First-principles data

W5N8 (P63/mmc) by r²SCAN → volume per atom 11.1 Å³ per atom
Nd2HfN3 (P-3m1) by r²SCAN → volume per atom 14.9 Å³ per atom